compound, symmetry, system, method, mean distance from Zr to its 5 nearest neighbours [Å]
Sc2Zr3Ti3P4, #25, periodic 1/1 multilayer, DFT (r2SCAN), 2.695